Simulation summary

## TiMoN2 (P-6m2), S substituting for N, 1 in 18
GGA-PBEsol results
lattice constant a: 2.899 Å
lattice constant c: 5.393 Å
mean distance from the doped site to its 6 nearest neighbours: 2.294 Å
change in volume per atom: 2.972 %